Simulation summary

According to HSE06 ΔSCF on r²SCAN+rVV10 geometries, a Zr atom (bonded to 4 Cl, and to Ge of the surface) of intact adsorbed ZrCl4 on bare Ge(100), with buckled dimers (p(2×2)) (coverage 0.78 per nm²) (remark: its lab check passed, but had no case like this; its calibration, in a metal, may not carry over; less sure, as electrons probably drifted into a level that the hole pulls down; less sure for a transition metal in a compound) has a BE(Zr 3d5/2) relative to E_vac of the surface prior to adsorption (single-line experimental calibration) of 186.14 eV.
At the r²SCAN on PBEsol geometries level, randomly placed Sb atoms on Al sites in cubic aluminum (space group Fm-3m, No. 225) (concentration of 2.9 per 100 host sites) shows an approx. Al share of PDOS(E_F) of 94 % and an approx. Sb share of PDOS(E_F) of 6 %.
At the r²SCAN level, dissolved Au in RhAl (space group Pm-3m) (rich limits set by the pure elements or spontaneous vacancies, ignoring other compounds) (remark: this method missed its lab check; this route is in doubt) shows an activation energy for Rh-vacancy-mediated diffusion at equilibrium under Rh-rich conditions, referenced to the most stable site of 6.92 eV and an equilibrium E_a for Rh-vacancy-assisted diffusion from the ground-state site, Al-rich of 3.24 eV.
At the r²SCAN on r²SCAN+rVV10 geometries level, a Mo atom (in Cl2MoO2; bonded to 2 O and 2 Cl, and to Cl of the surface) of reacted MoO2Cl2 (turned into Cl3MoO2 (with Cl from the slab, on Si)) on Cl-terminated Si0.5Ge0.5(100)-(2×1) (one Cl per dimer atom) (θ = 0.82 nm⁻²) (remark: one random arrangement of the alloy; other products may be lower) shows an initial-state Bader charge of Mo (no core hole) of 2.44 e.